{"formula": "the reaction TiHCl* → TiCl* + H* on N/Ti-terminated TiN(100)", "xc": "optB88-vdW//rev-vdW-DF2", "remark": "the same calculation in rev-vdW-DF2 missed its lab check; the saddle has no imaginary mode on a rigid slab", "barrier height from the adsorbed reactant to the transition state [eV]": 1.53}
{"formula": "the reaction SiFI3* → SiFI2* + I* on Si-terminated TaSi2(10-12)", "xc": "optB88-vdW//rev-vdW-DF2", "remark": "the same calculation in rev-vdW-DF2 missed its lab check", "barrier height from the adsorbed reactant to the transition state [eV]": 0.17, "apparent activation barrier, referenced to the gas-phase reactant [eV]": -0.61}
{"formula": "COOH(ads) → CO(ads) + OH(ads) on Si-terminated t-WSi2(112)", "xc": "optB88-vdW//rev-vdW-DF2", "remark": "the same calculation in rev-vdW-DF2 missed its lab check", "barrier height from the adsorbed reactant to the transition state [eV]": 0.73}
{"formula": "scission of chemisorbed CH3CH(CH3)CH(CH3)CH3 into adsorbed CH3CH(CH3)C(CH3)CH3 and adsorbed H on CsCl-type RuSi(110) with Ru/Si termination", "xc": "optB88-vdW//rev-vdW-DF2", "remark": "the same calculation in rev-vdW-DF2 missed its lab check; the barrier may be too low, as DFT didn't follow the whole path", "barrier height from the adsorbed reactant to the transition state [eV]": 1.47, "apparent activation barrier, referenced to the gas-phase reactant [eV]": 0.78}
{"formula": "surface decomposition of SiBrI2* to SiBrI* + I* on the Si termination of tetragonal-phase MoSi2(112)", "xc": "r²SCAN+rVV10//rev-vdW-DF2", "remark": "the same calculation in rev-vdW-DF2 missed its lab check; the surface itself rearranges", "barrier height from the adsorbed reactant to the transition state [eV]": 0.43}
{"formula": "scission of CH2N* into CH2* and N* on the (100) face of the δ phase of Ni2Si terminated by Ni (axes b < a < c)", "xc": "r²SCAN+rVV10//rev-vdW-DF2", "remark": "the same calculation in rev-vdW-DF2 missed its lab check", "barrier height from the adsorbed reactant to the transition state [eV]": 1.39}
{"formula": "the reaction chd* → cyclo[CH2CHCHCHCHCH]* + H* on W(110)", "case": "chd: 1,3-cyclohexadiene", "xc": "RPBE//rev-vdW-DF2", "barrier height from the adsorbed reactant to the transition state [eV]": 0.22, "apparent activation barrier, referenced to the gas-phase reactant [eV]": -0.91}
{"formula": "the reaction Ru(MeCp)2* → Ru(MeCp)* + (MeCp)* on Ru(0001)", "xc": "optB88-vdW//rev-vdW-DF2", "remark": "the same calculation in rev-vdW-DF2 missed its lab check; the saddle is mainly another motion than the bond's breaking", "barrier height from the adsorbed reactant to the transition state [eV]": 1.27, "apparent activation barrier, referenced to the gas-phase reactant [eV]": 0.00}
{"formula": "SiH3* dissociation to SiH2* + H* on Si-terminated IrSi(011) (cell axes ordered b < a < c)", "xc": "rev-vdW-DF2", "remark": "this method missed its lab check; the saddle is mainly another motion than the bond's breaking; further bonds break past the saddle", "barrier height from the adsorbed reactant to the transition state [eV]": 0.46}
{"formula": "the reaction AlH2(Cp)* → AlH(Cp)* + H* on Al/Co-terminated CoAl(110)", "xc": "RPBE//rev-vdW-DF2", "barrier height from the adsorbed reactant to the transition state [eV]": 0.04, "apparent activation barrier, referenced to the gas-phase reactant [eV]": -2.26}
{"formula": "reaction Ni(cyclo[CCHCHCHCH])(CH2CHCH2)* → Ni(CH2CHCH2)* + cyclo[CCHCHCHCH]* on Ni/Si-terminated NiSi(111)", "xc": "r²SCAN+rVV10//rev-vdW-DF2", "remark": "the same calculation in rev-vdW-DF2 missed its lab check; the barrier may be far too high, as the path may not begin at the reactant's lowest pose; DFT didn't follow the whole path", "barrier height from the adsorbed reactant to the transition state [eV]": 0.44}
{"formula": "reaction Mo(Cp)* → Mo* + (Cp)* on Si-terminated Mo3Si(110)", "xc": "optB88-vdW//rev-vdW-DF2", "remark": "the same calculation in rev-vdW-DF2 missed its lab check", "barrier height from the adsorbed reactant to the transition state [eV]": 2.50}
{"formula": "loss of one Br atom from adsorbed Al(CH3)2BrCl to the Al/Sc-terminated Al3Sc(111) surface, leaving Al(CH3)2Cl* and Br*", "xc": "r²SCAN+rVV10//rev-vdW-DF2", "remark": "the same calculation in rev-vdW-DF2 missed its lab check", "barrier height from the adsorbed reactant to the transition state [eV]": 0.09}
{"formula": "TiSi2(131) surface step Si3H8(ad) → SiH3SiHSiH3(ad) + H(ad) (Strukturbericht C54, Si/Ti-terminated, cell edges a < b < c)", "xc": "RPBE//rev-vdW-DF2", "remark": "it probably has a faster way to split", "barrier height from the adsorbed reactant to the transition state [eV]": 0.12, "apparent activation barrier, referenced to the gas-phase reactant [eV]": -0.56}
{"formula": "*CHCHO → *C2H2 + *O over Ir(111)", "xc": "RPBE//rev-vdW-DF2", "barrier height from the adsorbed reactant to the transition state [eV]": 1.51}
{"formula": "bond cleavage in SiH3SiH* to yield SiH3* and SiH* on the Si-terminated TiSi(210) slab (bulk cell with b < c < a)", "xc": "RPBE//rev-vdW-DF2", "barrier height from the adsorbed reactant to the transition state [eV]": 0.52}
{"formula": "fragmentation of adsorbed SiH3SiHSiH3 into SiH3SiH and SiH3 adspecies on Si-terminated CoSi2(111)", "xc": "optB88-vdW//rev-vdW-DF2", "remark": "the same calculation in rev-vdW-DF2 missed its lab check; a bond is so stretched that an adsorbate may be little more than its pieces; the saddle has no imaginary mode on a rigid slab", "barrier height from the adsorbed reactant to the transition state [eV]": 0.12}
{"formula": "elementary step C2H6* + * → C2H5* + H* on Al3Ta(110) with Al termination", "xc": "RPBE//rev-vdW-DF2", "barrier height from the adsorbed reactant to the transition state [eV]": 1.82, "apparent activation barrier, referenced to the gas-phase reactant [eV]": 1.90}
{"formula": "*CH3Cl → *CH3 + *Cl over Mo(321)", "xc": "optB88-vdW//rev-vdW-DF2", "remark": "the same calculation in rev-vdW-DF2 missed its lab check", "barrier height from the adsorbed reactant to the transition state [eV]": 0.15, "apparent activation barrier, referenced to the gas-phase reactant [eV]": -0.74}
{"formula": "reaction vtms* → Si(CH3)3* + CH2CH* on Cu(111)", "case": "vtms: vinyltrimethylsilane, SiC5H12", "xc": "rev-vdW-DF2", "remark": "this method missed its lab check", "barrier height from the adsorbed reactant to the transition state [eV]": 0.88, "apparent activation barrier, referenced to the gas-phase reactant [eV]": 0.29}
{"formula": "reaction C2H6(a) → C2H5(a) + H(a) on Al-terminated γ-TiAl(110)", "xc": "optB88-vdW//rev-vdW-DF2", "remark": "the same calculation in rev-vdW-DF2 missed its lab check", "barrier height from the adsorbed reactant to the transition state [eV]": 1.52, "apparent activation barrier, referenced to the gas-phase reactant [eV]": 1.28}
{"formula": "surface reaction Ru(CH3C(CH2)CH3)Cl(CO)3(ads) → RuCl(CO)3(ads) + CH3C(CH2)CH3(ads) on Al-terminated RuAl(100)", "xc": "optB88-vdW//rev-vdW-DF2", "remark": "the same calculation in rev-vdW-DF2 missed its lab check; only an estimate, as no saddle converged", "barrier height from the adsorbed reactant to the transition state [eV]": 0.27}
{"formula": "reaction Ta(CH3OH)N* → TaN* + CH3OH* on N-terminated ε-TaN(10-11)", "xc": "RPBE//rev-vdW-DF2", "remark": "the barrier may be far too high, as the path may not begin at the reactant's lowest pose", "barrier height from the adsorbed reactant to the transition state [eV]": 1.10}
{"formula": "*NH2NH → *NH2N + *H over Ni(111)", "xc": "rev-vdW-DF2", "remark": "this method missed its lab check", "barrier height from the adsorbed reactant to the transition state [eV]": 1.15}
{"formula": "(CH3)2NNH2* → N(CH3)2* + NH2* on Hf/N-terminated HfN(100)", "xc": "RPBE//rev-vdW-DF2", "remark": "the program warned about an electronic state", "barrier height from the adsorbed reactant to the transition state [eV]": 0.24, "apparent activation barrier, referenced to the gas-phase reactant [eV]": -0.04}
{"formula": "the reaction CCO* → CO* + C* on Pt(111)", "xc": "r²SCAN+rVV10//rev-vdW-DF2", "remark": "the same calculation in rev-vdW-DF2 missed its lab check", "barrier height from the adsorbed reactant to the transition state [eV]": 0.74}
{"formula": "the reaction Al(iPr-amd)(C2H5)* → Al(C2H5)* + iPr-amd* on Al-terminated θ-CuAl2(001)", "case": "iPr-amd: N,N'-diisopropylacetamidinate", "xc": "RPBE//rev-vdW-DF2", "remark": "DFT didn't follow the whole path", "barrier height from the adsorbed reactant to the transition state [eV]": 0.87}
{"formula": "HfSi(210) surface reaction HfI2* → HfI* + I* (Si-terminated slab, cell edges b < c < a)", "xc": "rev-vdW-DF2", "remark": "this method missed its lab check; the top lies below the separated reactants or products", "barrier height from the adsorbed reactant to the transition state [eV]": 0.93}
{"formula": "elementary step CH3CCH3* + * → CH3CCH2* + H* on NiSi2(111) with Si termination", "xc": "optB88-vdW//rev-vdW-DF2", "remark": "the same calculation in rev-vdW-DF2 missed its lab check", "barrier height from the adsorbed reactant to the transition state [eV]": 0.43}
{"formula": "the reaction Al(acac)* → Al* + acac* on Rh(111)", "case": "acac: acetylacetonate", "xc": "rev-vdW-DF2", "remark": "this method missed its lab check", "barrier height from the adsorbed reactant to the transition state [eV]": 1.64}